2H delafossite copper aluminum oxide
functional: DD-r²SCANH with spin-orbit coupling
smallest vertical gap relative to the band gap Eg, both from DD-r2SCANH: 0.44 eV

ScMoO4 (space group C2/m)
functional: r²SCAN+rVV10
V/N: 11 Å³ per atom

LaReH9 (space group P-6m2)
functional: r2SCAN
V/N: 8 Å³ per atom

RbAu4HgP2 (space group I4/mmm)
functional: r2SCAN
D_calc: 7.53 g cm⁻³
cohesive energy (E_coh): 2.79 eV per atom
density of states at the Fermi energy: 0.409 per eV per atom